CrAg7 [Fm-3m], neutral Ag vacancy (next to 10 Ag and 2 Cr), 32-atom cell by hybrid DFT (HSE06) => DOS within ~0.4 eV of EF 0.250 states/eV per atom, spin polarization around the Fermi energy -6.68 %, net spin magnetic moment per cell 18.89 μB, largest local spin magnetic moment μ_spin 4.313 μB
Zn4Cu3Ag [R-3m] by optPBE-vdW => DOS within ~0.4 eV of EF 0.276 states/eV per atom, alloy formation enthalpy from the Fd3̄m parent compounds ZnAg and ZnCu 22.57 meV/atom
tetragonal Hf3 Rh2 Zr1 [P4mm], tungsten dopant on a zirconium site, 1/4 substitution by DFT (r2SCAN) => DOS within ~0.4 eV of EF 0.660 states/eV per atom
tetragonal YB₄ (yttrium tetraboride) [P4/mbm], bromine dopant on a boron site (site 2 of 3), Br doping level: 6.25% by hybrid DFT (HSE06) => DOS within ~0.4 eV of EF 0.172 states/eV per atom
orthorhombic Ag1 Al4 Co2 Ni1 [Cmmm], neutral antisite silver on the aluminum sublattice, 32-atom simulation cell by HSE03 => DOS within ~0.4 eV of EF 0.308 states/eV per atom
tetragonal Mg1 N1 Ni1 [P4₂/mmc], tin dopant on a magnesium site, 1/8 substitution by DFT (r2SCAN) => DOS within ~0.4 eV of EF 0.554 states/eV per atom
cubic Bi1 Pd1 Ti6 [Pm3̄], neutral vacant palladium site, 32-atom simulation cell by DFT (PBEsol) => DOS within ~0.4 eV of EF 1.232 states/eV per atom
tetragonal Nb14 Pt1 V1 [P4/mmm] by DFT (r2SCAN) => DOS within ~0.4 eV of EF 1.050 states/eV per atom